Calculated properties

formula; space group; theory; remark; energy of mixing from SrPbCl4 and SrPbBr4 in the P4/mmm structure [meV/atom]
PbSrBr₃Cl; Pmm2; AM05; doubtful: the cell and its end members may not have kept one structure; 5.260